Simulation summary

MoRuIrO6 [P3m1] was studied in optB88-vdW, where its net magnetic moment μ equals 0.21 Bohr magnetons per atom.
Ga substituting for Cd (site 2 of 2) in MgCd2Te3 [Cc] (1 in 12) was studied in r2SCAN+rVV10+SOC (remark: doubtful: it includes the strain energy of another functional's geometry), where its ΔE$_{sub}$ equals 1.25 eV.
A (1 0 0) slab of tetragonal PdAg$_8$ [I4/mmm, No. 139] (8.6 Å slab) was studied in HSE, where its E$_{vac}$ − E$_F$ equals 3.99 eV.
Within GGA-PBEsol, a Ni$_\text{Pd}$ center in tetragonal Be$_{12}$Pd [I4/mmm, No. 139] (1-in-4 replacement) is found to have a D(E) averaged from about 0.4 eV below to about 0.4 eV above E$_F$ of 0.167 states/eV per atom.
Within HISS, a Ga$_\text{In}$ center in hexagonal InSn [P$\bar{6}$m2, No. 187] (1-in-18 replacement) (remark: doubtful) is found to have a D(E) averaged from about 0.4 eV below to about 0.4 eV above E$_F$ of 0.411 states/eV per atom.
A (10$\bar{1}$0) slab of hexagonal Sc$_3$CoGa$_3$Sn$_2$ [P$\bar{6}$2m, No. 189] (6.0 Å slab) was studied in GGA-PBEsol, where its D(E) averaged from about 0.2 eV below to about 0.2 eV above E$_F$ equals 0.703 states/eV per atom.
hexagonal LuCuSi [P6$_3$/mmc, No. 194] was studied in optB88-vdW, where its theoretical band gap equals 0.00 eV.
Within r²SCAN, a (11$\bar{2}$0) slab of rhombohedral CdHgS$_2$ [R3m, No. 160] (8.3 Å slab) is found to have a theoretical E$_g$ (direct) of 1.480 eV.
Within r2SCAN+D4, a P$_\text{Se}$ center in chalcopyrite AgAlSe$_2$ (1-in-16 replacement) is found to have a ΔE$_{sub}$ of 1.68 eV.
Within MS-B86bl, tetragonal Mn$_3$FeAl$_4$ [P4/mmm, No. 123] is found to have a D(E) averaged from about 0.4 eV below to about 0.4 eV above E$_F$ of 0.624 states/eV per atom, a DOS spin polarization near E$_F$ of -34.42 % and a highest spin magnetic moment among all atomic sites of 2.154 μB.
Within HSE, a Sr$_\text{K}$ center (8-fold site) in orthorhombic K$_2$P$_3$ [Fddd, No. 70] (1-in-16 replacement) is found to have a theoretical largest energy gap near the Fermi level of 1.200 eV and a theoretical E$_{gap}$ (HOMO-LUMO) of 0.000 eV.
Within r²SCAN, a (1 1 0) slab of monoclinic SrFeO$_2$Cl [C2/m, No. 12] (10.8 Å slab) (remark: not the ground state) is found to have an electron affinity of 3.53 eV.